1. K₂NiZr₂F₁₂·6H₂O (space group P2₁/c, monoclinic): r²SCAN+U Ni magnetic moment 1.74 μ_B
2. Cs₂TlSn₂Br₇ (space group I4/mmm, tetragonal): r²SCAN+rVV10 nearest-neighbour Sn–Br distance 2.87 Å, nearest-neighbour Cs–Br distance 3.54 Å, nearest-neighbour Tl–Br distance 3.89 Å
3. MgSn (space group Amm2, orthorhombic): r²SCAN 400–700 nm absorption cross section per volume of a sphere in water in the small-particle limit 9.2 μm²/μm³, 700–1350 nm absorption cross section per volume of a sphere in water in the small-particle limit 1.7 μm²/μm³
4. LiUCl₆ (space group C2, monoclinic): r²SCAN+rVV10 average volume of lithium atoms by Bader partitioning 3.7 Å^3, average volume of uranium atoms by Bader partitioning 17.2 Å^3, average volume of chlorine atoms by Bader partitioning 31.2 Å^3
5. Ti₂Ta₄C₃S₃ (space group C2/c, monoclinic): r²SCAN titanium 3d occupation number per atom 2.9, barycentre of the filled part of the Ti 3d band referenced to the Fermi energy -3.38 eV, tantalum 5d occupation number per atom 3.9, barycentre of the filled part of the Ta 5d band referenced to the Fermi energy -4.47 eV, carbon 2p occupation number per atom 3.3, barycentre of the filled part of the C 2p band referenced to the Fermi energy -5.01 eV
6. ZnS (space group P6₃mc, hexagonal): r²SCAN n-type DOS effective mass 0.20 m₀, NC (300 K) 2.2e+18 cm⁻³, energy of the next conduction band above the lowest one 0.00 eV, valence-band hole effective mass 1.3 m₀, hole DOS mass mdh 2.0 m₀, VB effective density of states at room temperature 7e+19 cm⁻³; vs expt.: ZnS (phase not stated): hole mass 0.58 m_e (300 K, zincblende and wurtzite not distinguished)
7. MnAg₂Au₉ (space group P4/mmm, tetragonal): r²SCAN average volume of manganese atoms by Bader partitioning 11.1 Å^3, average volume of silver atoms by Bader partitioning 15.2 Å^3, average volume of gold atoms by Bader partitioning 18.4 Å^3
8. Na₂PaBr₆ (space group P3̄1c, trigonal): r²SCAN+rVV10 valence-band separation Ev1 − Ev2 within the VBM spin channel 0.00 eV, ΔE to VB top of opposite spin 2.40 eV
9. Cs₂CaMgSb₂ (space group P4̄m2, tetragonal): r²SCAN+rVV10 absolute value of eQV_zz/h at the calcium nucleus 0.945 MHz, highest zero-field quadrupole resonance frequency of the Ca nuclei 0.203 MHz, electric field gradient Vzz at Mg 0.77 ×10²¹ V/m², (Vxx − Vyy)/Vzz at the Mg site 0.00, absolute value of eQV_zz/h at the magnesium nucleus 3.72 MHz, highest zero-field quadrupole resonance frequency of the Mg nuclei 1.12 MHz
10. Ra₂NiPoO₆ (space group R3̄m, rhombohedral): r²SCAN+U n-type DOS effective mass 0.46 m₀, NC (300 K) 7.9e+18 cm⁻³, E(next same-spin CB) − E(lowest CB) 0.77 eV, valence-band hole effective mass 2.3 m₀, hole DOS mass mdh 5.5 m₀, VB effective density of states at room temperature 3.3e+20 cm⁻³
11. SrAg₂Ga₂ (space group I4/mmm, tetragonal): r²SCAN ωp 5.28 eV, rms electron group velocity at EF 7.49 ×10⁵ m/s, resistivity–mean free path product (ρλ) 14.4 ×10⁻¹⁶ Ω m², lowest Drude plasma frequency 4.85 eV, ħω_p (max) 6.07 eV, ρλ product along the best axis 12.5 ×10⁻¹⁶ Ω m²
12. LiLaCe₂N₄ (space group Cmcm, orthorhombic): r²SCAN electron effective mass m* 1.50 m₀
13. Sr₂ScSnO₆ (space group Fm3̄m, cubic), Mössbauer signal from 119Sn nuclei: r²SCAN tin isomer shift referenced to SnO₂ or CaSnO₃ 0.01 mm/s, nuclear quadrupole splitting of Sn 0.00 mm/s
14. Ba₂AgP (space group R3̄m, rhombohedral): HSE calculated direct band gap 1.26 eV, calculated band gap with SOC 1.12 eV
15. Sr2CuTaO6 (space group C2/m): r²SCAN average volume per atom 12.8 Å3/atom
16. La₃Au₉Ga₂ (space group Immm, orthorhombic): r²SCAN nearest-neighbour Au–Ga distance 2.64 Å, dNN(Au–Au) 2.73 Å, nearest-neighbour La–Au distance 3.25 Å
17. Rb₂HgAuCl₆ (space group C2/m, monoclinic): r²SCAN+rVV10 shifted to the HSE06 gap refractive index in the long-wavelength limit 2.01, ion-clamped dielectric constant 4.04, optical constant n at 589 nm 1.93, Δn (long-wavelength limit) 0.222, Δn at 589 nm 0.079, photon energy hν at the 1 per micron onset of direct absorption 1.49 eV
18. Sr₃BiN (space group P6₃/mmc, hexagonal): r²SCAN+rVV10 energy separation between the two highest valence bands 0.31 eV
19. CrU₂Se₆ (space group P2₁/c, monoclinic): r²SCAN ρλ figure of merit along the worst transport axis 136 ×10⁻¹⁶ Ω m², spin polarization P of the electric current 34 %
20. LaYNi3 (space group Cmcm): r²SCAN average volume per atom 19.4 Å3/atom
21. V4ZnGaN2 (space group P-6m2): r²SCAN vanadium 3d density of states at the Fermi energy per eV per vanadium atom 0.89, zinc 3d density of states at the Fermi energy per eV per zinc atom 0.012, gallium 4s density of states at the Fermi energy per eV per gallium atom 0.009, gallium 4p density of states at the Fermi energy per eV per gallium atom 0.092, nitrogen 2p density of states at the Fermi energy per eV per nitrogen atom 0.065
22. Ni₃Pd₂Se₈ (space group C2/m, monoclinic): r²SCAN ρλ figure of merit along the worst transport axis 33.8 ×10⁻¹⁶ Ω m²
23. MoP2O7 (space group Pa-3): r²SCAN+U onset of opposite-spin states below the top of the valence band 1.62 eV, CBM offset between the two spin channels 1.16 eV
24. Sr6TiO8 (space group Fm-3m): r²SCAN n-type DOS effective mass 1.5 m₀, NC (300 K) 4.6e+19 cm⁻³, energy of the next conduction band above the lowest one 0.01 eV, valence-band hole effective mass 1.6 m₀, hole DOS mass mdh 8.4 m₀, VB effective density of states at room temperature 6.1e+20 cm⁻³